First-principles data

ZnO, (V_{O}–Ag_{Zn}) defect complex, charge 0, spin 1/2, about Cs symmetry, nucleus: Zn with 3 O at 1.94 to 1.95 Å, 2.77 Å from the atom with the most spin, mean of 2 alike; PBEsol on HSE06 geometries (remark: this charge is never the stable one; the isotropic part lacks core polarization); isotropic ⁶⁷Zn hyperfine coupling a: 58.1 MHz; axial ⁶⁷Zn hyperfine coupling b (A∥ = a + 2b): 5.40 MHz